1. BeCdGeTe4 (I-4): PBEsol CBM effective mass 0.30 m_0
2. TiNb (Fd-3m): HSE12s volume per atom 18 Å³ per atom
3. Al6PAs2Sb3 (P3m1), -1.5% biaxial strain in the (0001) plane: PET-OMat-S (machine-learned potential) mean phonon thermal conductivity κ$_{ph}$ at a temperature of 300 K 16.63 W/mK, phonon thermal conductivity κ$_{ph}$ in the plane normal to c at room temperature 19.41 W/mK, phonon thermal conductivity along the c-axis at room temperature 11.08 W/mK, average κ$_L$ at room temperature (isotopically pure) 16.80 W/mK
4. orthorhombic Au$_6$LiAg (Cmmm), uniaxial strain ε = -0.75% along [010]: HSE06 calculated electronic band gap 0.0 eV